Crystal	Symmetry	System	Theory	Result
NaBaRhH6	F-43m	-	r²SCAN	density 3.81 g/cm³; energy above competing phases -25 meV/atom; cohesive energy 3.07 eV/atom
Ti₂GeSi₃	C222₁	dilute solid solution of technetium	r²SCAN	heat of solution of Tc on Ti's site -1.20 eV; heat of solution of Tc on Ti's site at saturation 0.28 eV; change of volume by one atom of Tc on Ti's site -5.2 Å³
hafnium platinum silicide HfPtSi	Pnma	-	r²SCAN	bulk modulus 206 GPa
CuIn₂AsTe₂	I4̄m2	-	the study of doping limits (r2SCAN, against HSE06's band edges)	n-type doping limit below the conduction-band bottom -0.27 eV; p-type doping limit above the valence-band top -0.03 eV